First-principles data

When a V$_{Ba}$ center in barylite-1O (BaBe$_{2}$Si$_{2}$O$_{7}$) is calculated with r²SCAN with HSE06 band edges, the emission width at 300 K (electron capture at charge -1) is 0.86 eV.

We ran r²SCAN with HSE06 band edges on F on S's site in Y4Si2O7S3 in I41/amd (site 4a at 0 0.75 0.12, in the growth that favours it most) and found that its formation energy with Fermi level at valence band top (charge +1) is -1.85 eV and its formation energy with Fermi level at valence band top (charge 0) is 1.62 eV.